Simulation summary

| Compound | Symmetry | System | Method | Remark | Result |
|---|---|---|---|---|---|
| α-alumina | R-3c | Rh interstitial defect (Rh_{i}), charge +3, atom: Al with 6 O at 1.86 to 1.91 Å, 1 Rh at 2.25 Å and 1 Al at 2.30 Å, part of the defect | r2SCAN ΔSCF | such values missed their lab check, which had only other elements | core-level Al 2p binding-energy shift (relative to the perfect crystal) 1.54 eV; initial-state part of the Al 2p shift (relative to the perfect crystal) 1.83 eV; final-state (screening) part of the Al 2p shift (relative to the perfect crystal) -0.29 eV |
| Al2O3 on 4H-SiC(0001) | - | Al atom (bonded to 4 O at 1.76 to 1.80 Å; 4.5 Å into the amorphous Al2O3 from the interface at the Si face (0001) of 4H-SiC) in a stack | HSE06 ΔSCF | atoms' shifts narrowly missed their lab check; one small model of the interface; the frozen core made Al's shifts 12% off in test molecules | core-level Al 2p binding-energy shift (relative to the mean line inside the amorphous Al2O3) -0.06 eV |
| a-Al2O3 with Ru(0001) top and bottom electrodes | - | Al atom (bonded to 4 O at 1.74 to 1.90 Å and 1 Ru at 3.08 Å; 2.4 Å into the amorphous Al2O3 from the electrode's outer plane) in a stack | PBEsol ΔSCF on r2SCAN geometries | atoms' shifts narrowly missed their lab check; one small model of the interface; the stack has a lower, rebuilt form; the shift's zero is unsure by a few tenths of an eV; the frozen core made Al's shifts 12% off in test molecules | core-level Al 2p binding-energy shift (relative to the mean line 3 to 5.5 Å from the metal in the amorphous Al2O3) -0.69 eV; initial-state part of the Al 2p shift (relative to the mean line 3 to 5.5 Å from the metal in the amorphous Al2O3) -0.07 eV; final-state (screening) part of the Al 2p shift (relative to the mean line 3 to 5.5 Å from the metal in the amorphous Al2O3) -0.62 eV |
| a-Al2O3 with Pt(111) top and bottom electrodes | - | Al atom (bonded to 3 O at 1.80 to 1.86 Å and 2 Pt at 2.45 to 2.83 Å; 2.2 Å into the amorphous Al2O3 from the electrode's outer plane) in a stack | r2SCAN ΔSCF | atoms' shifts narrowly missed their lab check; one small model of the interface; the shift's zero is unsure by a few tenths of an eV; the frozen core made Al's shifts 12% off in test molecules | core-level Al 2p binding-energy shift (relative to the mean line 3 to 5.5 Å from the metal in the amorphous Al2O3) -0.33 eV |
| amorphous ZrO2 on an amorphous Al2O3 substrate | - | Al atom (bonded to 5 O at 1.76 to 1.90 Å; 4.4 Å from the defect's centre; 0.3 Å into the amorphous Al2O3 from the interface) at interstitial H (charge +1; 1.6 Å into the amorphous Al2O3 from the interface) in a stack | r2SCAN ΔSCF on HSE06 geometries | atoms' shifts narrowly missed their lab check; one small model of the interface; the frozen core made Al's shifts 12% off in test molecules | core-level Al 2p binding-energy shift (relative to the same atom without the defect) 0.25 eV |
| amorphous Al2O3 between Mo(110) electrodes with 6.2 more O per nm² | - | Al atom (bonded to 4 O at 1.77 to 1.82 Å; 2.1 Å from the defect's centre; 2.5 Å into the amorphous Al2O3 from the electrode's outer plane) at an O vacancy (3.9 Å into the amorphous Al2O3 from the electrode's outer plane) in a stack | PBEsol ΔSCF on r2SCAN geometries | atoms' shifts narrowly missed their lab check; one small model of the interface; the stack has a lower, rebuilt form; includes a wider rearrangement of the stack; the shift's zero is unsure by a few tenths of an eV; the frozen core made Al's shifts 12% off in test molecules | core-level Al 2p binding-energy shift (relative to the mean line 3 to 5.5 Å from the metal in the amorphous Al2O3 without the defect) -0.54 eV; initial-state part of the Al 2p shift (relative to the mean line 3 to 5.5 Å from the metal in the amorphous Al2O3 without the defect) 0.08 eV; final-state (screening) part of the Al 2p shift (relative to the mean line 3 to 5.5 Å from the metal in the amorphous Al2O3 without the defect) -0.62 eV |
| wurtzite AlN | P63mc | S on N's site next to a vacancy of Al, charge -2, atom: Al with 3 N at 1.87 to 1.88 Å and 1 S at 2.20 Å, 2.2 Å from the defect | r2SCAN ΔSCF | such values missed their lab check, which had only other elements | core-level Al 2p binding-energy shift (relative to the perfect crystal) -0.73 eV; initial-state part of the Al 2p shift (relative to the perfect crystal) -0.58 eV; final-state (screening) part of the Al 2p shift (relative to the perfect crystal) -0.15 eV |
| Al2O3 on Ga-terminated GaAs(001) | - | Al atom (bonded to 5 O at 1.84 to 2.05 Å; 1.8 Å into the amorphous Al2O3 from the interface) in a stack | PBEsol ΔSCF on HSE06 geometries | atoms' shifts narrowly missed their lab check; one small model of the interface; the frozen core made Al's shifts 12% off in test molecules | core-level Al 2p binding-energy shift (relative to the mean line inside the amorphous Al2O3) 0.50 eV; initial-state part of the Al 2p shift (relative to the mean line inside the amorphous Al2O3) 0.83 eV; final-state (screening) part of the Al 2p shift (relative to the mean line inside the amorphous Al2O3) -0.33 eV |
| Al2O3 on (0001) GaN | - | Al atom (bonded to 4 O at 1.72 to 1.81 Å; 4.6 Å into the amorphous Al2O3 from the interface at the Ga face (0001) of GaN) in a stack | PBEsol ΔSCF on HSE06 geometries | atoms' shifts narrowly missed their lab check; one small model of the interface; the glass has partly ordered; the frozen core made Al's shifts 12% off in test molecules | core-level Al 2p binding-energy shift (relative to the mean line inside the amorphous Al2O3) -0.18 eV; initial-state part of the Al 2p shift (relative to the mean line inside the amorphous Al2O3) -0.17 eV; final-state (screening) part of the Al 2p shift (relative to the mean line inside the amorphous Al2O3) -0.01 eV |
| wurtzite gallium nitride | P6_3mc | Al–O complex (AlGa–ON), charge +1, atom: Al with 3 N at 1.87 to 1.88 Å and 1 O at 1.90 Å, part of the defect | HSE06 ΔSCF on r2SCAN geometries | such values missed their lab check, which had only other elements | core-level Al 2p binding-energy shift (relative to Al on Ga's site at charge 0) 0.94 eV |
| amorphous Al2O3 on an amorphous Si3N4 substrate | - | Al atom (bonded to 4 O at 1.76 to 1.78 Å; 5.1 Å into the amorphous Al2O3 from the interface) in a stack | r2SCAN ΔSCF on HSE06 geometries | atoms' shifts narrowly missed their lab check; one small model of the interface; the frozen core made Al's shifts 12% off in test molecules | core-level Al 2p binding-energy shift (relative to the mean line inside the amorphous Al2O3) -0.04 eV |
| non-crystalline Al2O3 confined between the (001) faces of two TiN electrodes | - | Al atom (bonded to 4 O at 1.79 to 1.82 Å; 2.7 Å into the amorphous Al2O3 from the electrode's outer plane) in a stack | LAK ΔSCF on r2SCAN geometries | atoms' shifts narrowly missed their lab check; one small model of the interface; the stack has a lower, rebuilt form; the shift's zero is unsure by a few tenths of an eV; the frozen core made Al's shifts 12% off in test molecules | core-level Al 2p binding-energy shift (relative to the mean line 3 to 5.5 Å from the metal in the amorphous Al2O3) -0.03 eV |
| amorphous Al2O3 on amorphous In3GaZn2O8 | - | Al atom (bonded to 5 O at 1.82 to 2.06 Å; 2.3 Å from the defect's centre; 5.5 Å into the amorphous Al2O3 from the interface) at an O vacancy (charge +2; 4.2 Å into the amorphous Al2O3 from the interface) in a stack | HSE06 ΔSCF | atoms' shifts narrowly missed their lab check; one small model of the interface; includes a wider rearrangement of the stack; the frozen core made Al's shifts 12% off in test molecules | core-level Al 2p binding-energy shift (relative to the mean line inside the amorphous Al2O3 without the defect) 0.95 eV |
| Al2O3 on (110) In0.5Ga0.5As | - | Al atom (bonded to 5 O at 1.76 to 2.00 Å; 5.4 Å into the amorphous Al2O3 from the interface) in a stack | HSE06 ΔSCF | atoms' shifts narrowly missed their lab check; one small model of the interface; the alloy is an ordered stand-in; the frozen core made Al's shifts 12% off in test molecules | core-level Al 2p binding-energy shift (relative to the mean line inside the amorphous Al2O3) -0.20 eV |
| amorphous Al2O3 on amorphous SiO2 | - | Al atom (bonded to 1 H at 1.62 Å and 3 O at 1.73 to 1.82 Å; bonded to the added H; 4.6 Å into the amorphous Al2O3 from the interface) at interstitial H (charge -1; 5.4 Å into the amorphous Al2O3 from the interface) in a stack | r2SCAN ΔSCF on HSE06 geometries | atoms' shifts narrowly missed their lab check; one small model of the interface; includes a wider rearrangement of the stack; atoms move off their sites; the frozen core made Al's shifts 12% off in test molecules | core-level Al 2p binding-energy shift (relative to the same atom without the defect) -1.25 eV |
| Al2O3 on (0001) Al0.25Ga0.75N | - | Al atom (bonded to 3 O at 1.75 to 1.85 Å and 1 Al at 2.66 Å; 1.7 Å from the defect's centre; 4.6 Å into the amorphous Al2O3 from the interface at the Ga face (0001) of Al0.25Ga0.75N) at an O vacancy (charge 0; 4.8 Å into the amorphous Al2O3 from the interface at the Ga face (0001) of Al0.25Ga0.75N) in a stack | HSE06 ΔSCF | atoms' shifts narrowly missed their lab check; one small model of the interface; the glass has partly ordered; atoms move off their sites; the frozen core made Al's shifts 12% off in test molecules; includes this model's interface dipole | core-level Al 2p binding-energy shift (relative to the mean line inside the Al0.25Ga0.75N without the defect) 0.23 eV |
| monoclinic zirconia | - | Al–vacancy complex (AlZr–VO), charge +1, on the O site with 3 Zr at 2.05 to 2.16 Å, atom: Al with 5 O at 1.82 to 2.02 Å, part of the defect | PBEsol ΔSCF on r2SCAN geometries | such values missed their lab check, which had only other elements | core-level Al 2p binding-energy shift (relative to Al on Zr's site at charge -1) 0.33 eV |
| diamond-cubic Ge | Fd-3m | Al on Ge's site next to C on Ge's site, at the measured lattice, charge -1, atom: Al with 1 C at 2.06 Å and 3 Ge at 2.50 to 2.51 Å, part of the defect | HSE06 ΔSCF on r2SCAN geometries | such values missed their lab check, which had only other elements; one k-point can split like atoms by about 0.3 eV | core-level Al 2p binding-energy shift (relative to Al on Ge's site at charge -1) 0.54 eV |
| Al2O3 on the In-terminated InAs(001) surface | - | Al atom (bonded to 4 O at 1.71 to 1.85 Å; 4.4 Å into the amorphous Al2O3 from the interface) in a stack | HSE06 ΔSCF | atoms' shifts narrowly missed their lab check; one small model of the interface; the frozen core made Al's shifts 12% off in test molecules | core-level Al 2p binding-energy shift (relative to the mean line inside the amorphous Al2O3) 0.41 eV |
| amorphous HfO2 on an amorphous Al2O3 substrate | - | Al atom (bonded to 4 O at 1.75 to 1.80 Å; 1.6 Å from the defect's centre; 0.9 Å into the amorphous Al2O3 from the interface) at an O vacancy (charge +2; 1.0 Å into the amorphous Al2O3 from the interface) in a stack | PBEsol ΔSCF on HSE06 geometries | atoms' shifts narrowly missed their lab check; one small model of the interface; includes a wider rearrangement of the stack; the frozen core made Al's shifts 12% off in test molecules | core-level Al 2p binding-energy shift (relative to the mean line inside the amorphous Al2O3 without the defect) 0.49 eV; initial-state part of the Al 2p shift (relative to the mean line inside the amorphous Al2O3 without the defect) 0.67 eV; final-state (screening) part of the Al 2p shift (relative to the mean line inside the amorphous Al2O3 without the defect) -0.18 eV |
| zinc-blende AlAs | F-43m | vacancy of As, charge +1, atom: Al with 3 As at 2.46 Å, 2.4 Å from the defect | PBEsol ΔSCF on r2SCAN geometries | such values missed their lab check, which had only other elements | core-level Al 2p binding-energy shift (relative to the perfect crystal) 0.42 eV |
| IGZO | P2/m | Al–O complex (Al_{Ga}–O_{i}), Ga and Zn ordered in rows, charge +2, atom: Al with 5 O at 1.77 to 1.99 Å, part of the defect | HSE06 ΔSCF on r2SCAN geometries | such values missed their lab check, which had only other elements | core-level Al 2p binding-energy shift (relative to Al on Ga's site at charge 0) 1.21 eV |
| amorphous Al2O3 on ZnO(11-20) | - | Al atom (bonded to 6 O at 1.82 to 2.25 Å; 2.6 Å into the amorphous Al2O3 from the interface) in a stack | PBEsol ΔSCF on HSE06 geometries | atoms' shifts narrowly missed their lab check; one small model of the interface; the frozen core made Al's shifts 12% off in test molecules | core-level Al 2p binding-energy shift (relative to the mean line inside the amorphous Al2O3) -0.23 eV; initial-state part of the Al 2p shift (relative to the mean line inside the amorphous Al2O3) -0.08 eV; final-state (screening) part of the Al 2p shift (relative to the mean line inside the amorphous Al2O3) -0.15 eV |
| a-Al2O3/1L-WSe2 heterostructure | - | Al atom (bonded to 5 O at 1.84 to 2.03 Å; 5.8 Å into the amorphous Al2O3 from the interface) in a stack | PBEsol ΔSCF on HSE06+D3(BJ) geometries | atoms' shifts narrowly missed their lab check; one small model of the interface; the frozen core made Al's shifts 12% off in test molecules | core-level Al 2p binding-energy shift (relative to the mean line inside the amorphous Al2O3) 0.41 eV; initial-state part of the Al 2p shift (relative to the mean line inside the amorphous Al2O3) 0.43 eV; final-state (screening) part of the Al 2p shift (relative to the mean line inside the amorphous Al2O3) -0.02 eV |
| TaN(001)/a-Al2O3/TaN(001) MIM structure with 4.8 added oxygen atoms per nm² | - | Al atom (bonded to 4 O at 1.74 to 1.79 Å; 3.6 Å into the amorphous Al2O3 from the electrode's outer plane) in a stack | PBEsol ΔSCF on r2SCAN geometries | atoms' shifts narrowly missed their lab check; one small model of the interface; the stack has a lower, rebuilt form; the shift's zero is unsure by a few tenths of an eV; the frozen core made Al's shifts 12% off in test molecules | core-level Al 2p binding-energy shift (relative to the mean line 3 to 5.5 Å from the metal in the amorphous Al2O3) -0.49 eV; initial-state part of the Al 2p shift (relative to the mean line 3 to 5.5 Å from the metal in the amorphous Al2O3) -0.47 eV; final-state (screening) part of the Al 2p shift (relative to the mean line 3 to 5.5 Å from the metal in the amorphous Al2O3) -0.02 eV |
| amorphous Al2O3 on an amorphous InGaZn4O7 substrate | - | Al atom (bonded to 5 O at 1.77 to 1.96 Å; 1.8 Å into the amorphous Al2O3 from the interface) in a stack | r2SCAN ΔSCF on HSE06 geometries | atoms' shifts narrowly missed their lab check; one small model of the interface; the frozen core made Al's shifts 12% off in test molecules | core-level Al 2p binding-energy shift (relative to the mean line inside the amorphous Al2O3) -0.03 eV |
| pseudomorphic Al0.25Ga0.75N on GaN(0001) | - | Al atom (bonded to 4 N at 1.86 to 1.91 Å; 3.8 Å from the defect's centre; 1.6 Å into the Al0.25Ga0.75N from the interface at the Ga face (0001) of GaN) at interstitial H (charge -1; 2.3 Å into the Al0.25Ga0.75N from the interface at the Ga face (0001) of GaN) in a stack | HSE06 ΔSCF | atoms' shifts narrowly missed their lab check; one small model of the interface; the alloy is an ordered stand-in; the frozen core made Al's shifts 12% off in test molecules | core-level Al 2p binding-energy shift (relative to the same atom without the defect) -0.53 eV |